{"compound": "SnLa", "space_group": "Cmcm", "method": "r2SCAN", "shear modulus [GPa]": 33.0, "Young's modulus [GPa]": 83.5, "Poisson ratio": 0.27, "density [g/cm³]": 6.63, "hydrostatic bulk modulus [GPa]": 59.3, "universal anisotropy index": 1.4}